First-principles data

According to DFT-PBEsol, Ti6CuNi in P4/mmm has a density of states within about 0.4 eV of the Fermi level of 1.095 states/eV per atom and an energy of mixing from Ti3Cu and Ti3Ni in the P4/mmm structure of 10.52 meV/atom.
At the DFT-PBEsol level, a tetragonal CoB(110) slab in I4$_{1}$/amd (5.2-Å-thick slab) shows a surface energy of 2.52 J/m².
At the DFT-r2SCAN level, $\mathrm{Y_{Pr}}$ in tetragonal Ru$_{2}$PrP$_{2}$ in I4/mmm (1-in-5 replacement) shows a density of states within about 0.4 eV of the Fermi level of 0.575 states/eV per atom, a spin polarisation near the Fermi level of 35.92 %, a net spin moment of the cell of 9.232 μB and a largest spin moment on one atom of 2.036 μB.
At the r2SCAN+D4 level, a 2D sheet of monoclinic InBiSb$_{2}$Se$_{6}$ in Cm (1 ML) shows a hole mass (harmonic mean over directions) of 0.829 m_e.
According to HSE12s, a cubic Mg$_{2}$Si(311) slab in Fm$\bar{3}$m (5.7-Å-thick slab) has a calculated band gap of 0.00 eV. In the lab, bulk Mg2Si (cubic, Fm-3m) shows a band gap of 0.77 eV.
According to DFT-r2SCAN, monoclinic Rb$_{2}$SiS$_{3}$ in C2/m has a lattice constant a of 13.34 Å, a lattice constant b of 6.896 Å and a lattice constant c of 9.615 Å.
According to HISS+SOC, the (11-20) surface of MgPb4S2Se3 in R3m (8.3 Å film) (remark: doubtful: the cells may differ in a second way, such as a distortion that only some of them made, so their differences needn't come from the stated change) has an electron affinity of 3.52 eV.
At the DFT-PBEsol level, a neutral Yb interstitial in CsYbCoS3 in Cmcm (36-atom cell) (remark: doubtful; 4f moments left out) shows a density of states within about 0.4 eV of the Fermi level of 0.599 states/eV per atom, a spin polarisation near the Fermi level of -20.96 %, a net spin moment of the cell of 11.48 μB and a largest spin moment on one atom of 2.181 μB.